{"formula": "beta-sodium borohydride", "sg": "P42/nmc, no. 137", "xc": "the Bethe-Salpeter equation for an X-ray absorption spectrum (on r2SCAN's bands)", "Bethe–Salpeter B 1s photoabsorption cross section at the lowest-energy peak [Mb]": 6.998}
{"formula": "tetragonal pentaborane(9)", "sg": "I4mm, no. 107", "xc": "the Bethe-Salpeter equation for an X-ray absorption spectrum (on r2SCAN's bands)", "Bethe–Salpeter B 1s photoabsorption cross section at the lowest-energy peak [Mb]": 4.548}
{"formula": "cubic NH4BF4", "sg": "F-43m, no. 216", "xc": "the Bethe-Salpeter equation for an X-ray absorption spectrum (on r2SCAN's bands)", "Bethe–Salpeter B 1s photoabsorption cross section at the lowest-energy peak [Mb]": 19.103}